| Formula | Method | Remark | d_min(adatom–C) at the lowest-energy adsorption site [Å] | zad − z_top(clean) at the lowest-energy site [Å] | Bader charge in the ground-state adsorption site [e] | Size of the adatom's Hirshfeld spin moment at its lowest-energy binding site [μB] |
|---|---|---|---|---|---|---|
| Co/graphene (single adatom) | r2SCAN+rVV10 | functionals disagree on its spin | 2.25 | 1.74 | 0.36 | 2.64 |